Computed values

CsCl-type HfCo was studied in r2SCAN, where its calculated Eg equals 0.00 eV.
Within r2SCAN, LuSc(PO4)2 in I-4m2 is found to have a stabilisation energy of the self-trapped hole relative to the delocalised hole of 0.51 eV and a hole polaron level above the VBM of 1.56 eV.
Within r2SCAN, GdNiGe3 in Cmmm is found to have a magnetization M of 0.00 μ_B/atom.
Within r2SCAN, interstitial H in beta-boron oxide is found to have an E_bind (single H interstitial) of -3.19 eV, a relaxation volume Ω_rel of an interstitial hydrogen atom of 4.8 Å³ and a change in the cell's net magnetic moment due to a single hydrogen interstitial of 1 μB.
indium(I) iodide in #225 was studied in HSE06, where its calculated direct band gap equals 1.73 eV and its calculated band-gap energy (incl. SOC) equals 1.66 eV.
Within r2SCAN, Co2TaIn in Fm-3m is found to have a magnetization M of 0.50 μ_B/atom.
Within r2SCAN, BeAlBO4 in #146 is found to have a density ρ of 3.07 g/cc and an energy of cohesion of 6.49 eV atom⁻¹.
Within PBE, Y2Hf4W9Re3 in #12 is found to have an E_form of -0.15 eV atom⁻¹.